- RhIr2 in #71, (001) surface, film thickness 8.1 Å: HISS D(E) averaged from about 0.2 eV below to about 0.2 eV above EF 0.858 states/eV per atom
- Ir3B2 in #43, (010) surface, film thickness 9.0 Å: DFT-LDA D(E) averaged from about 0.2 eV below to about 0.2 eV above EF 0.672 states/eV per atom